PET-OMAD-S (machine-learned potential) predicts that Ga2Al3AsSb4 (Imm2) has a wavenumber of the lowest-lying optical phonon at the Brillouin zone centre (negative if imaginary) of 45.60 cm⁻¹.
PET-OMat-S (machine-learned potential) predicts that a neutral Mo-on-Ta antisite defect in MoTaS$_{2}$Se$_{2}$ (P$\bar{6}$m2) (24-atom host supercell, chemical potentials taken from the elemental phases) (remark: doubtful: it includes the strain energy of another functional's geometry) has a ΔE$_{f}$ of 0.50 eV.
HSE06@PBE gives the (100) surface plane of GaAlS$_{3}$ (C2/m) (film thickness 7.6 Å) an electron affinity of 5.09 eV.
PW91 predicts that the (110) surface of Li2PdIn (F-43m) (8.9 Å film) (remark: doubtful: it includes the strain energy of another functional's geometry) has a specific surface energy of 0.83 J m-2.
PBEsol predicts that the (001) surface plane of MnAu$_{2}$ (I4/mmm) (film thickness 8.6 Å) has a work function of 4.94 eV.
In experiments on undoped GeO2 (rutile, P42/mnm), the optical gap is 5.35 eV (direct-allowed transition). PBE predicts that a neutral interstitial F atom in alpha-cristobalite germanium dioxide (24-atom supercell) has a calculated widest band gap in the vicinity of the Fermi level of 2.587 eV and a calculated HOMO-LUMO gap of 0.722 eV.
PBEsol gives the (100) surface of V2SeS (Pmmn) (6.4 Å film) a density of states within about 0.2 eV of the Fermi energy of 1.135 states/eV per atom.
rev-vdW-DF2 gives a two-dimensional crystal of GeSb$_{2}$Se$_{2}$Te$_{2}$ (R3m) (thickness 1 layer) an average nearest-neighbor distance of 2.872 Å, a z$_{max}$ − z$_{min}$ of the atomic positions of 10.98 Å and a lattice parameter along the a axis of 4.112 Å.
SevenNet-l3i5 (machine-learned potential) predicts that NbTiO$_{4}$ (Cmmm) has an average volume per atom of 11.5 A^3/atom.
PBE gives a slab model of the (110) surface of ruthenium aluminide (thickness ≈ 8 Å, Ti substituted for the outermost Al) a calculated E$_{gap}$ of 0.00 eV.
PBE gives Ge2BiSbTe5 (Cm) an average volume per atom of 33.0 A^3/atom.
LDA gives TaW (Pm-3m) (remark: doubtful: it includes the strain energy of another functional's geometry) a formation enthalpy of -0.07 eV atom⁻¹.
MACE-MPA-0 (machine-learned potential) predicts that LiGaTaS4 (Imma) has a formation enthalpy of -0.91 eV atom⁻¹.
PBEsol gives the (010) surface plane of Cd$_{3}$ZnS$_{2}$Se$_{2}$ (Cm) (film thickness 8.3 Å) an electron affinity of 4.16 eV.
PET-MAD-S 1.6 (machine-learned potential) predicts that a neutral interstitial H atom in indium antimonide (supercell of 32 atoms, under antimony-rich conditions) has a ΔE$_{f}$ of 1.01 eV.
PBEsol+U predicts that a neutral native O interstitial in LiCr$_{3}$O$_{8}$ (Pnnm) (48-atom supercell) (remark: not the ground state) has a total magnetic moment per cell of 12 μB and a maximum local spin moment of 2.726 μB.